Task: estimate the DFT-r2SCAN result for ZnPtSn (space group F-43m, #216).
Answer: density of states within about 0.2 eV of the Fermi level 0.362 states/eV per atom, mean Fermi velocity 11.46 10⁵ m/s, Drude plasma energy (mean over directions) 8.116 eV and resistivity times mean free path, ρλ (mean over directions) 8.807 10⁻¹⁶ Ω m²

Q: What does BLYP give for PbAl2SnO6 (space group Amm2) (remark: doubtful)?
A: The hole mass (harmonic mean over directions) is 1.311 m_e.